Calculated properties

Calculations on orthorhombic RbBOF2 (Cmc21) with r2SCAN yield a ρ_calc of 3.39 g cm⁻³, an energy above the convex hull of competing phases of 22 meV/atom and an atomization energy per atom of 5.27 eV atom⁻¹.

Calculations on CrGeTe3 (R-3) with r²SCAN+rVV10 yield a ρ_calc of 5.95 g cm⁻³, an energy above the convex hull of competing phases of -44 meV/atom and an atomization energy per atom of 3.37 eV atom⁻¹. Experiment gives CrGeTe3 (R-3) a density of 6.091 g/cm³ (trigonal, 293 K, calculated from X-ray cell).

With r²SCAN+rVV10, we obtain for tetragonal ScAgS2 (P-421m) a ρ_calc of 4.72 g cm⁻³, an energy above the convex hull of competing phases of 42 meV/atom and an atomization energy per atom of 4.78 eV atom⁻¹.

Calculations on tetragonal NbBaO2N (P4mm) with r2SCAN yield a ρ_calc of 6.26 g cm⁻³, an energy above the convex hull of competing phases of 25 meV/atom and an atomization energy per atom of 6.31 eV atom⁻¹.

With r²SCAN+rVV10, we obtain for tetragonal SnGaLiSe4 (I-4) a ρ_calc of 4.68 g cm⁻³, an energy above the convex hull of competing phases of 24 meV/atom and an atomization energy per atom of 3.46 eV atom⁻¹.

Calculations on monoclinic Sn2Cs4Te7 (C2/c) with r²SCAN+rVV10 yield a ρ_calc of 4.66 g cm⁻³, an energy above the convex hull of competing phases of 6 meV/atom and an atomization energy per atom of 2.94 eV atom⁻¹. Measurements on Sn2Cs4Te7 (monoclinic) find a density of 4.62 g/cm³ (directly measured).

With r²SCAN+rVV10, we obtain for monoclinic CsBr2Cl (P2/m) a ρ_calc of 3.75 g cm⁻³, an energy above the convex hull of competing phases of 37 meV/atom and an atomization energy per atom of 2.45 eV atom⁻¹.

With PBE, we obtain for Ba2SnBi2 (Imm2) a ρ_calc of 6.93 g cm⁻³, an energy above the convex hull of competing phases of 32 meV/atom, an atomization energy per atom of 3.12 eV atom⁻¹ and an electronic DOS g(EF) of 0.47 per eV per atom.

Calculations on Fr2NaAsI6 (Fm-3m) with r2SCAN yield a ρ_calc of 4.95 g cm⁻³ and an energy above the convex hull of competing phases of 39 meV/atom.

With r²SCAN+rVV10, we obtain for orthorhombic AgPO3 (P212121) (no spin) a ρ_calc of 4.84 g cm⁻³ and an atomization energy per atom of 4.76 eV atom⁻¹.

With r2SCAN, we obtain for cubic Nb4C3 (Pm-3m) a ρ_calc of 7.69 g cm⁻³, an energy above the convex hull of competing phases of 178 meV/atom, an atomization energy per atom of 7.44 eV atom⁻¹ and an electronic DOS g(EF) of 0.60 per eV per atom.

With r2SCAN, we obtain for tetragonal Sn4CuTlTe5 (I-4) a ρ_calc of 6.59 g cm⁻³, an energy above the convex hull of competing phases of 54 meV/atom and an atomization energy per atom of 2.96 eV atom⁻¹.

With PBEsol, we obtain for c-Na3SbS4 a ρ_calc of 2.95 g cm⁻³.

Calculations on orthorhombic WO2 (Pbcn) with r2SCAN yield a ρ_calc of 10.97 g cm⁻³, an energy above the convex hull of competing phases of 51 meV/atom, an atomization energy per atom of 6.60 eV atom⁻¹ and an electronic DOS g(EF) of 0.17 per eV per atom. Experimentally, WO2 (P21/c) has a cohesive energy of 6.63 eV per atom (atomization enthalpy at 298 K, from measured heats, thermochemical cycle). Experimentally, WO2 (monoclinic, P21/c) has a density of 10.8 g/cm³ (298 K).

With r²SCAN+rVV10, we obtain for orthorhombic Li2SiF6 (Immm) a ρ_calc of 2.24 g cm⁻³, an energy above the convex hull of competing phases of 52 meV/atom and an atomization energy per atom of 4.86 eV atom⁻¹. In experiments on Li2SiF6 (hexagonal, P321), the density is 2.8 g/cm³.

Calculations on monoclinic AlLaPbS4 (P21) with r2SCAN yield a ρ_calc of 4.69 g cm⁻³, an energy above the convex hull of competing phases of 40 meV/atom and an atomization energy per atom of 4.70 eV atom⁻¹.